1. MoVSi (space group Pnma): PET-OMat-S (machine-learned potential) energy of formation -0.4 eV/atom
2. AlIn$_3$Se$_4$ (space group P1), P1 order with 50% unlike pairs: r2SCAN+D3(BJ) volume 28 Å³/atom
3. LaAg$_2$GeSb (space group P4/nmm): OFR2 (remark: doubtful: it includes the strain energy of another functional's geometry) energy of formation -0.5 eV/atom
4. Pb4ZnS5 (space group R-3m), on the lattice of Pb4CdS5: r2SCAN calculated smallest direct gap 0.797 eV
5. Ba2GdSbO6 (space group Fm-3m): HSE06+BSE (remark: doubtful) binding energy of the lowest direct exciton 0.714 eV, refractive index at 589 nm with excitons 2.042
6. γ-germanium telluride (space group Pnma), at 2 GPa: mBEEF (remark: doubtful: so small a gap may close between the k-points) onset of strong absorption (10 per μm) 0.400 eV, reflectance at 589 nm 80.62 %, refractive index at 589 nm 2.896, extinction coefficient at 589 nm 6.678, refractive index at 193 nm 1.877, extinction coefficient at 193 nm 1.725; vs expt.: GeTe (R3m) at ambient pressure: refractive index 6 (polycrystal, 298 K, zero-frequency limit, electronic part only)
7. Cs$_6$O$_2$ClBr (space group Cmmm): r2SCAN hole mass (harmonic mean over directions) 1.230 m_e
8. MnF$_3$ (manganese(III) fluoride) (space group Pm$\bar{3}$m), no spin: vdW-DF-cx density of states within about 0.4 eV of the Fermi level 1.390 states/eV per atom
9. BaCdAsF (space group P4/nmm), -0.75% uniaxial strain along [001]: PBEsol hole mass (harmonic mean over directions) 0.348 m_e, energy relative to the unstrained cell 0.175 meV/atom, uniaxial stress, positive in tension -0.305 GPa
10. TaNb$_2$W$_4$Mo (space group R$\bar{3}$m): PBEsol density of states within about 0.2 eV of the Fermi level 0.489 states/eV per atom, shear modulus (Hill average) 109.6 GPa, Young's modulus (Hill average) 289.1 GPa, elastic constant C11 401.3 GPa, elastic constant C12 194.2 GPa, elastic constant C13 198.8 GPa
11. Zn2Cd2S2SeTe (space group Aem2): r2SCAN onset of strong absorption (10 per μm) 2.978 eV, reflectance at 589 nm 22.23 %, refractive index at 589 nm 2.774, extinction coefficient at 589 nm 0.163, refractive index at 193 nm 1.903, extinction coefficient at 193 nm 2.040
12. Lu4SbSe3 (space group I4/mmm): HSE06 calculated band gap 0.0 eV
13. TiTa$_2$Mo$_5$ (space group I4/mmm), -0.8% uniaxial strain along [110]: PBEsol density of states within about 0.2 eV of the Fermi level 0.740 states/eV per atom, energy relative to the unstrained cell 0.609 meV/atom, uniaxial stress, positive in tension -1.545 GPa
14. Cd$_2$ZnSb$_2$ (space group P3m1), on the lattice of Mg2ZnSb2: HSE06 calculated band gap 0.0 eV
15. AuIn$_3$P$_2$Te$_2$ (space group P$\bar{4}$m2): CAM-B3LYP calculated smallest direct gap 2.679 eV
16. CdGa$_4$As$_4$Se (space group R3m), +1% uniaxial strain along [11-20]: PBEsol volume 24 Å³/atom